First-principles data

When TlBa$_2$Cu$_2$CmO$_7$ (space group #25) is calculated with r²SCAN+U, the maximum sphere-projected spin moment is 6.49 Bohr magnetons.

When Ti3PtZn2 (space group P4mm) is calculated with r2SCAN meta-GGA, the maximum sphere-projected spin moment is 0.71 Bohr magnetons.

We ran r2SCAN meta-GGA on Co$_3$InSn$_2$ (space group #191) and found that its maximum sphere-projected spin moment is 1.21 Bohr magnetons.

We ran r²SCAN+rVV10 on HgNiPaSe$_3$ (space group #2) and found that its maximum sphere-projected spin moment is 0.75 Bohr magnetons.

When Mg$_8$Mn$_3$O$_{11}$ (space group #166) is calculated with r²SCAN+U, the maximum sphere-projected spin moment is 4.24 Bohr magnetons.

We ran r2SCAN meta-GGA on SrYNiSe$_3$ (space group #12) and found that its maximum sphere-projected spin moment is 0.86 Bohr magnetons.

We ran r2SCAN meta-GGA on CaRuO4 (space group I41/amd) and found that its maximum sphere-projected spin moment is 0.78 Bohr magnetons.

When Y4Ir (space group I4/m) is calculated with r2SCAN meta-GGA, the maximum sphere-projected spin moment is 0.10 Bohr magnetons and the energy of the lowest competing magnetic order relative to the lowest altermagnetic order is -13 meV per magnetic atom.